1. Al3Ge [Pm-3m, cubic]: Meep, on r2SCAN image contrast of the mask's dense lines 93.7 %, two-pitch best-focus delta of the mask 19.0 nm
2. Ho2Al2Ge3 [C2/m, monoclinic]: Meep, on r2SCAN image contrast of the mask's dense lines 91.4 %, two-pitch best-focus delta of the mask 13.1 nm
3. WMo3 [Fm-3m, cubic]: Meep, on r2SCAN image contrast of the mask's dense lines 90.0 %, two-pitch best-focus delta of the mask 13.3 nm
4. La2Pd2Al [Immm, orthorhombic]: Meep, on r2SCAN image contrast of the mask's dense lines 93.2 %, two-pitch best-focus delta of the mask 12.4 nm
5. Fe2IrGa [F-43m]: Meep, on r2SCAN image contrast of the mask's dense lines 96.2 %, two-pitch best-focus delta of the mask 7.2 nm
6. MnFeCo2 [Fm-3m, cubic]: Meep, on r2SCAN image contrast of the mask's dense lines 93.1 %, two-pitch best-focus delta of the mask 14.6 nm
7. YCo2In [Pmma]: Meep, on r2SCAN image contrast of the mask's dense lines 93.8 %, two-pitch best-focus delta of the mask 10.7 nm
8. SrZn [Cmcm, orthorhombic]: Meep, on r2SCAN image contrast of the mask's dense lines 95.7 %, two-pitch best-focus delta of the mask 13.9 nm
9. Dy3Ga4 [Immm, orthorhombic]: Meep, on r2SCAN image contrast of the mask's dense lines 92.2 %, two-pitch best-focus delta of the mask 9.9 nm
10. PmMgIn2 [P4/mmm]: Meep, on r2SCAN+rVV10 image contrast of the mask's dense lines 92.2 %, two-pitch best-focus delta of the mask 15.5 nm
11. Ta4Co2C [Fd-3m, cubic]: Meep, on r2SCAN image contrast of the mask's dense lines 93.8 %, two-pitch best-focus delta of the mask 7.3 nm
12. MnZn8 [I4/mmm, tetragonal]: Meep, on r2SCAN image contrast of the mask's dense lines 94.0 %, two-pitch best-focus delta of the mask 18.9 nm
13. Y2FeSi2 [C2/m, monoclinic]: Meep, on r2SCAN image contrast of the mask's dense lines 94.8 %, two-pitch best-focus delta of the mask 6.8 nm
14. Fe4Co5 [I4/mmm, tetragonal]: Meep, on r2SCAN image contrast of the mask's dense lines 94.3 %, two-pitch best-focus delta of the mask 12.8 nm
15. TiP-type HfAs [P63/mmc, hexagonal]: Meep, on r2SCAN image contrast of the mask's dense lines 95.2 %, two-pitch best-focus delta of the mask 5.9 nm
16. Bi4As3S [Pm, monoclinic]: Meep, on r2SCAN image contrast of the mask's dense lines 94.4 %, two-pitch best-focus delta of the mask 12.6 nm